Simulation summary

## Al₂Ga₂N₃As (P3m1), at 5 GPa
MS2 results
density of electronic states g(E) within roughly 0.2 eV on either side of the Fermi level: 0.133 states/eV per atom

## Zr6C2N (P-31m)
DFT (r2SCAN) results
density of electronic states g(E) within roughly 0.2 eV on either side of the Fermi level: 0.847 states/eV per atom

## dicopper tin trisulfide (Imm2)
LDA+U results
density of electronic states g(E) within roughly 0.2 eV on either side of the Fermi level: 0.037 states/eV per atom

## GaMg₃O (Pm3̄m)
AM05 results
density of electronic states g(E) within roughly 0.2 eV on either side of the Fermi level: 0.290 states/eV per atom

## AgCuHf (I4mm)
vdW-DF-C09 results
density of electronic states g(E) within roughly 0.2 eV on either side of the Fermi level: 0.581 states/eV per atom
average v_F: 2.808 10⁵ m/s

## GaLaAgCa (F4̄3m)
DFT (PBEsol) results
density of electronic states g(E) within roughly 0.2 eV on either side of the Fermi level: 0.679 states/eV per atom
average v_F: 4.219 10⁵ m/s
Hill shear modulus: 24.01 GPa
Young's modulus (Voigt–Reuss–Hill average): 62.53 GPa
elastic constant C11: 72.46 GPa
elastic constant C12: 42.82 GPa

## laitakarite (Bi₄Se₂S)
DFT-LDA results
density of electronic states g(E) within roughly 0.2 eV on either side of the Fermi level: 0.117 states/eV per atom
Hill shear modulus: 24.61 GPa
Young's modulus (Voigt–Reuss–Hill average): 63.04 GPa
elastic constant C11: 92.72 GPa
elastic constant C12: 34.08 GPa
elastic constant C13: 34.40 GPa

## LaGaAl (P-6m2)
hybrid DFT (HSE06) results
density of electronic states g(E) within roughly 0.2 eV on either side of the Fermi level: 0.432 states/eV per atom
average v_F: 5.971 10⁵ m/s
Hill shear modulus: 56.11 GPa
Young's modulus (Voigt–Reuss–Hill average): 132.1 GPa
elastic constant C11: 162.5 GPa
elastic constant C12: 37.16 GPa

## Ru₂TaZr (P4/mmm)
r²SCAN+SOC results
density of electronic states g(E) within roughly 0.2 eV on either side of the Fermi level: 0.781 states/eV per atom
average v_F: 3.867 10⁵ m/s

## ZrTiAg (I4mm)
MS-B86bl results
density of electronic states g(E) within roughly 0.2 eV on either side of the Fermi level: 0.572 states/eV per atom
average v_F: 3.524 10⁵ m/s

## InMoTaC (P6̄m2)
DFT (r2SCAN) results
density of electronic states g(E) within roughly 0.2 eV on either side of the Fermi level: 0.475 states/eV per atom

## NbCaBa₂O₆ (C2/m), -3% uniaxial strain along [100]
MS-PBEl results
density of electronic states g(E) within roughly 0.2 eV on either side of the Fermi level: 0.915 states/eV per atom

## Sn₃Te₄ (R3̄m)
DFT-LDA results
density of electronic states g(E) within roughly 0.2 eV on either side of the Fermi level: 0.570 states/eV per atom

## RuIrCaSi₂ (I4̄m2)
DFT (PBEsol) results
density of electronic states g(E) within roughly 0.2 eV on either side of the Fermi level: 0.498 states/eV per atom
Hill shear modulus: 81.51 GPa
Young's modulus (Voigt–Reuss–Hill average): 205.3 GPa
elastic constant C11: 265.6 GPa
elastic constant C12: 108.9 GPa
elastic constant C13: 87.29 GPa

## NbRuB (P-62m)
MS1 results
density of electronic states g(E) within roughly 0.2 eV on either side of the Fermi level: 0.602 states/eV per atom

## InZnRuZr (F4̄3m), on the lattice of ZrCoZnIn
DFT (r2SCAN) results
density of electronic states g(E) within roughly 0.2 eV on either side of the Fermi level: 0.765 states/eV per atom
average v_F: 3.398 10⁵ m/s
direction-averaged ω_p: 4.239 eV
orientation-averaged ρλ product: 11.04 10⁻¹⁶ Ω m²